DFT results

Within PBEsol, trigonal MgHgCdS₃ [P3m1] is found to have a density of 4.944 g/cm³, a mean distance to the nearest neighbour of 2.491 Å, a lattice constant a of 4.104 Å, a lattice constant c of 19.96 Å and a mean distance from the Cd site to its 4 nearest neighbours of 2.522 Å.

HfZrTaS6 [P3m1] (at 0.5 GPa) was studied in PBEsol, where its density of states within about 0.2 eV of the Fermi level equals 0.281 states/eV per atom.

orthorhombic Mo₂Co₅Rh [Amm2] ((010) plane strained biaxially by +3%) was studied in PBEsol, where its lattice constant a equals 4.205 Å, its lattice constant b equals 5.050 Å, its lattice constant c equals 9.093 Å, its density equals 10.14 g/cm³, its mean distance to the nearest neighbour equals 2.505 Å and its shortest distance from Mo to its first shell of neighbours equals 2.508 Å.

Within optB88-vdW, rhombohedral VTiCN [R3m] (constrained to the VHfCN lattice) is found to have a density of states within about 0.2 eV of the Fermi level of 0.538 states/eV per atom and a mean Fermi velocity of 3.534 10⁵ m/s.

rhombohedral Pb₂Mg₂SnSe₅ [R3m] was studied in PET-MAD-S 1.6 (machine-learned potential), where its formation energy equals -0.91 eV/atom.

rhombohedral Mg₂MoInO₆ [R3] ((0001) plane strained biaxially by -1%) was studied in CAM-B3LYP, where its net magnetic moment equals 0.10 μB/atom.

Within HSE06, orthorhombic Ba₅Mg [Cmmm] is found to have a formation energy of 0.04 eV/atom.

orthorhombic GeS [Pnma] was studied in vdW-DF2, where its mean electron effective mass equals 0.44 m_e.

orthorhombic CrMn₃Ni₂ [Amm2] (external pressure of 4 GPa) was studied in SCAN, where its computed band gap equals 0.00 eV.

Within r2SCAN, monoclinic Zr₅VC₆ [C2/m] ((001) plane strained biaxially by -1.5%) is found to have a volume of 12.1 Å³/atom.

tetragonal MgCu₂WN₄ [I4̄2m] was studied in r2SCAN, where its volume equals 12.0 Å³/atom.

Within HSE06, tetragonal La₄CoBi₂ [I4/mmm] is found to have a computed band gap of 0.00 eV.

rhombohedral LaFCl₂ [R3m] (+1% axial strain in the [11̄00] direction) was studied in LDA, where its hole mass (harmonic mean over directions) equals 1.241 m_e.

Within HSE06, trigonal BaMn₂F₆ [P3̄1m] (120° spiral magnetic order) is found to have a net magnetic moment of 0.00 μB/atom.

rhombohedral Pt₂Cu₃Ag₂ [R3m] was studied in PET-OMAD-S (machine-learned potential) (remark: without LO-TO splitting), where its highest zone-center phonon frequency equals 235 cm-1.

Within r2SCAN, Y2TiHf3Ir6 [Immm] is found to have a density of states within about 0.4 eV of the Fermi level of 0.612 states/eV per atom.

Within HSE06, Mo2RhAl [P4/mmm] is found to have a lowest optical phonon at the zone centre (negative if imaginary) of 130.0 cm⁻¹.

Within MACE-MPA-0 (machine-learned potential), hexagonal In₃Sn [P6₃/mmc] is found to have an elastic constant C44 of 0.48 GPa and a Poisson's ratio (Hill average) of 0.475.

Within HSE06+D3, AuFeFBr3 [P1] is found to have a net magnetic moment of 0.00 μB/atom.

tetragonal LuFeNO [P4/mmm] (moments alternating up-down-up-down) was studied in LDA, where its net magnetic moment equals 0.00 μB/atom.

Within SCAN, monoclinic PbBiTe₃ [P2₁/m] is found to have a density of states within about 0.2 eV of the Fermi level of 0.368 states/eV per atom.

monoclinic ZrIr₃Ge₂Si₂ [Pm] was studied in MACE-MPA-0 (machine-learned potential), where its shear modulus (Hill average) equals 42.62 GPa, its Young's modulus (Hill average) equals 115.7 GPa, its Poisson's ratio (Hill average) equals 0.357, its longitudinal speed of sound in a polycrystal equals 4.243 km/s, its transverse speed of sound in a polycrystal equals 2.000 km/s and its elastic Debye temperature equals 260.9 K.

triclinic C₁₀H₁₅N₃O₈ [P1] (external pressure of 2 GPa) was studied in HSE06+D3 (remark: doubtful), where its hole mass (harmonic mean over directions) equals 5.605 m_e.

trigonal V₂PdAuS₄ [P312] was studied in PBEsol, where its density of states within about 0.4 eV of the Fermi level equals 0.438 states/eV per atom and its energy relative to the P-3m1 order equals 0.756 meV/atom.

tetragonal Cu₃CS₄ [I4̄2m] (+0.5% axial strain in the [001] direction) was studied in r2SCAN (remark: doubtful: the average over energy may be far from the value at the Fermi level itself, and can even change the other way), where its density of states within about 0.2 eV of the Fermi level equals 0.628 states/eV per atom.

monoclinic Ga₄Se₃S [Cm] was studied in PBEsol+D3(BJ), where its computed band gap equals 1.02 eV.

Within HSE06, tetragonal Sr₃ScPt₄ [P4/mmm] is found to have a computed band gap of 0.00 eV.

Within r2SCAN, tetragonal BaRuO₄ [I4₁/a] (remark: not the ground state) is found to have a net magnetic moment of 0.33 μB/atom.

CoPd [P4/nmm] was studied in PBEsol, where its volume equals 12.6 Å³/atom.

Within CHGNet 0.3.0 (machine-learned potential), tetragonal Ti₃MoRu₃Co [P4mm] ((100) plane strained biaxially by +2%) is found to have a volume of 14.5 Å³/atom.

Within N12, triclinic Ru₂PdNiSiGe₃ [P1] (ordered P1 structure with 50% unlike-atom pairs) (remark: doubtful: it includes the strain energy of another functional's geometry) is found to have an energy relative to the Cm order of -2.471 meV/atom.

CoNiP [P4/nmm] (+3% biaxial strain in the (100) plane) was studied in r2SCAN, where its mean in-plane stress, positive in tension equals 9.724 GPa.